[r²SCAN+D3(BJ)-ATM] Ag1 In1 La4 (No. 123): cell volume per atom = 30.6 Å³ per atom
[r2SCAN] H2 O5 V2 (No. 12): cell volume per atom = 9.3 Å³ per atom